Ti at the Σ11 (332)[1-10] symmetric tilt grain boundary in bcc Mo, one solute atom per 0.93 nm² by DFT-PBEsol (remark: the same calculation in r2SCAN missed its lab check) => E_seg at the most favorable segregation site, relative to a substitutional site in bulk Mo (negative if bound) 0.13 eV